Calculated properties

PBEsol ΔSCF on r²SCAN+rVV10 geometries run on Ru(0001), with a quarter layer of O in hcp hollows (2×2), C atom (bonded to 2 H, C and S) of intact adsorbed EtSH, coverage 0.99 per nm² (remark: its lab check passed, but had no case like this) finished: C 1s core-level binding energy (CLBE, Fermi-level reference, aligned to one measured peak) = 284.88 eV
optB88-vdW//rev-vdW-DF2 run on an adlayer of N(CH3)2 on Ru/Si-terminated CsCl-type RuSi(110), 0.97 nm² cell (remark: not checked against measurements; at best metastable in rev-vdW-DF2; a forced packing, past saturation) finished: mean energy of formation per adspecies at a surface density of 8.2 nm⁻², relative to CH4(g), NH3(g) and H2(g) = 4.18 eV
DFT-r2SCAN run on aluminum arsenide (AlAs) (No. 216), (112) APB, after in-plane rigid-body translation from the ideal structure, average of two inequivalent boundaries (remark: not checked against measurements; the two boundaries charge each other, so it depends on their spacing) finished: fault energy per unit area = 1252 mJ/m²
r²SCAN+rVV10 run on (La, Ga) co-substituted perovskite SrTiO3 (4 La on Sr sites and 4 Ga on Ti sites per 8 formula units), single SQS, zero stress, space group P1 (remark: not checked against measurements) finished: effective number of nearest neighbors around La = 10.1, largest La displacement magnitude u_max from ideal positions = 0.09 Å, average length of the bonds to titanium = 1.946 Å, length of the shortest bond to any titanium atom = 1.885 Å, effective number of nearest neighbors around Ti = 6, largest Ti displacement magnitude u_max from ideal positions = 0.04 Å